DFT results

1. 3C-SiC (No. 216), hydrogen in an interstitial position (H_{i}), charge -1, no free-carrier scattering, 1e20 defects/cm³, 300 K, relaxation-time approximation: r2SCAN + T-matrix and Boltzmann transport (remark: this method missed its lab check on dopants that give free carriers; the defect's scattering is probably a little low; may not be converged in the phonon mesh) frequency up to which the spectral thermal conductivity integrates to 50% of κ_lat 3.8 THz, phonon MFP Λ at κ_cum/κ_L = 50% 1100 nm
2. vacancy-compensated Zn-doped Pca2₁ ZrO2, Zn on 3.12% of cation sites and vacancies on 1.56% of O sites, (111) film at 0% biaxial strain, one quasi-random Zr31ZnO63 cell: r2SCAN+rVV10 mean Zn charge state from Bader partitioning, positive for electron loss 1.36 e, mean Zr charge state from Bader partitioning, positive for electron loss 2.69 e, mean O charge state from Bader partitioning, positive for electron loss -1.34 e
3. one Hf atom on free-standing monolayer 1H-WSe2 with one Se vacancy in the upper face: rev-vdW-DF2 on r2SCAN+rVV10 geometries (remark: not checked against measurements; from below, a trap on the path costs more to leave; assumes that the spin changes freely; leaving the opening costs more) energy barrier for penetration through the sheet from above, measured from the landing site 4.47 eV, through-sheet diffusion barrier from below, starting at the landing site 0.17 eV
4. reaction Ti(N(CH3)2)3(NH2)(Cp)* → Ti(HN(CH3)2)(N(CH3)2)2Cp(NH)* on N/Ti-terminated TiN(100): rev-vdW-DF2 (remark: this method missed its lab check; further bonds break past the saddle) activation barrier relative to the adsorbed reactant 1.27 eV
5. amorphous oxide with a metal composition of In:Ga:Zn = 3:1:2, O atom (bonded to 2 In and 1 Ga; 2.88 Å from the defect) at interstitial H (charge -1; as H on metal; nearest metals Zn at 1.7 Å, In at 1.9 Å, Ga at 2.4 Å, Zn at 3.2 Å and In at 3.3 Å): HSE06 on r2SCAN geometries (remark: such values missed their lab check; a learned potential made the glass; usually not the lowest form at this charge) nuclear quadrupole coupling constant C_Q of ¹⁷O 4.72 MHz
6. vacant N site near the interface of Si3N4 on both polar faces of Al0.25Ga0.75N, 1.4 Å into the amorphous Si3N4 from interface 2, the N face, (000-1), of Al0.25Ga0.75N against Si3N4, at a site bonded to 3 Si, Fermi level at the VBM of Al0.25Ga0.75N, against N2 molecules: HSE06 (remark: one site in one model; not converged with the cell's size; not checked against measurements) formation energy (q = -1) 5.72 eV
7. pristine platinum (111) substrate, Cl atom (bonded to 3 Pt of the surface) of the adsorbed product of the step HfCl4 → HfCl3* + Cl*, coverage 0.94 per nm²: RPBE ΔSCF on r2SCAN+rVV10 geometries (remark: its lab check passed, but had no case like this; the program warned about the relaxation's electronic state; the product may have lower forms) binding energy of the Cl 2p3/2 photoemission line (zero at the Fermi level, calibrated using one measured line) 198.55 eV
8. wurtzite ZnO (P63mc), C on Zn's site, charge +2, C relaxed off the site, no free-carrier scattering, 1e20 defects/cm³, 300 K, relaxation-time approximation: r2SCAN + T-matrix and Boltzmann transport (remark: this method missed its lab check on dopants that give free carriers; the defect's scattering is probably a little low; rough, as an atom is too loosely held to be harmonic) frequency up to which the spectral thermal conductivity integrates to 50% of κ_lat 2.7 THz, phonon MFP Λ at κ_cum/κ_L = 50% 14 nm
9. w-GaN:In with In at 41.7% of cation sites, stress-free, one quasi-random Ga28In20N48 cell, uniform polarization reversal through the layered hexagonal structure: PBEsol (remark: the same calculation in r2SCAN+rVV10 missed its lab check; real films switch at far lower fields) intrinsic coercive field for forward switching, from the steepest slope of the energy path 34.8 MV/cm, homogeneous-switching coercive field from the path's steepest slope, backward 35.0 MV/cm
10. the gas-phase dissociation MoMe(CO)3⁺ → MoMe(CO)2⁺ + CO: ωB97M-V//ωB97X-D3(BJ) (remark: not checked against measurements) 0 K dissociation energy 1.39 eV
11. 6-layer stack of BN in Ab Bc Ab Bc Ab Bc stacking, sites lettered from the bottom, anions in capitals: rev-vdW-DF2 (remark: not checked against measurements) perpendicular separation of neighbouring atomic planes across the gap between layers 1 and 2 from the bottom 3.272 angstrom, perpendicular separation of neighbouring atomic planes across the gap between layers 2 and 3 from the bottom 3.258 angstrom, perpendicular separation of neighbouring atomic planes across the gap between layers 3 and 4 from the bottom 3.257 angstrom, perpendicular separation of neighbouring atomic planes across the gap between layers 4 and 5 from the bottom 3.258 angstrom, perpendicular separation of neighbouring atomic planes across the gap between layers 5 and 6 from the bottom 3.269 angstrom
12. substitutional O impurity at a lattice site 1.8 Å beneath the (100) surface of Cu, O relaxes off the site: rev-vdW-DF2 (remark: metastable, as the impurity lies over 1 eV lower away from the site) height of O relative to the top atomic plane of the clean surface -2.67 angstrom, O displacement from the ideal lattice site 0.91 angstrom, nearest O–Cu separation 2.02 angstrom, O Bader charge -0.97 e, largest atomic displacement in the host lattice 0.23 angstrom